Calculated properties

With r2SCAN meta-GGA, we obtain for Rb2LuAgI6 [Fm-3m] an effective mass of electrons of 0.26 m₀. In the lab, WC (P-6m2) at ambient pressure shows a band gap of 0 eV (a metal, no gap). With GGA-PBE, we obtain for hexagonal WC (8 GPa) a calculated band gap of 0.00 eV.